Computed values

Compound	Space group	System	measured	Functional	Remark	Result
CdZn2Se3	Cc	P on Se's site	-	the study of a defect (r2SCAN+rVV10, against HSE06's band edges, with one trapped carrier's self-interaction removed)	-	defect formation energy for a midgap Fermi level, minimized over the allowed atomic chemical potentials 0.59 eV
IrV6Si	F4_132, no. 210	-	-	r2SCAN	-	bulk modulus K 231 GPa
Ga2Mg2BaN4 (120) surface	P4/m, no. 83	-	-	r2SCAN	-	surface energy γ 1.04 J m-2
Al6In17ScO36	P1, no. 1	-	-	HSE06	-	theoretical VBM–CBM gap 3.48 eV
K3LaP2O8 (10-1) surface	P2_1/m, no. 11	-	-	r2SCAN+rVV10	-	ionization energy (IE) calculated with a semilocal XC functional 5.83 eV; semilocal electron affinity χ = E_vac − EC 0.46 eV
Ga9Ir3Ho2 (310) surface	Cmcm, no. 63	-	-	r2SCAN	-	surface energy γ 1.37 J m-2
PdBi2O4	P4/ncc, no. 130	-	density = 8.93 g/cm³ (tetragonal, Bi2CuO4 type, X-ray density, X-ray diffraction)	r2SCAN	-	density 8.77 g/cm3; energy relative to competing phases -15 meV atom⁻¹; crystal binding energy relative to isolated atoms 3.96 eV/atom
ZrMgO3	R3c, no. 161	-	-	r2SCAN+U, scaled to measurement	-	photoluminescence (PL) emission energy of divalent manganese from r2SCAN with a Hubbard U correction 1.70 eV
SnIr3La6	P2_1/m, no. 11	-	-	r2SCAN+rVV10	-	density 8.46 g/cm3; energy relative to competing phases 35 meV atom⁻¹; crystal binding energy relative to isolated atoms 5.90 eV/atom; total DOS at the Fermi energy 0.69 per eV per atom
Cu2CdSiTe3Se	Cm	-	-	r2SCAN+rVV10	-	bulk modulus K 60 GPa
La2(CN2)3	C2/m	-	-	r2SCAN+rVV10	-	cell volume per atom 14.8 Å³ per atom
BaV8O21	P-1	-	-	r2SCAN+U	-	density 3.67 g/cm3; energy relative to competing phases 8 meV atom⁻¹
TbGa3B4O12	R32, no. 155	-	-	derived from a search for surface states (r2SCAN)	4f levels left out	surface-to-bulk band gap ratio (semilocal DFT) 72 %
triclinic TaBiO4	-	point defect Zn_i	-	the study of a defect (r2SCAN, against HSE06's band edges)	-	defect formation energy for a midgap Fermi level, minimized over the allowed atomic chemical potentials 1.50 eV; formation energy of the interstitial with the Fermi level at midgap, referenced to the pure element 0.61 eV
Al20V2Er	Fd-3m, no. 227	-	-	r2SCAN	4f moments left out	magnetization M 0.00 μB/atom
Au2CaO4	I4_1/a, no. 88	-	-	HSE06	-	theoretical VBM–CBM gap 3.44 eV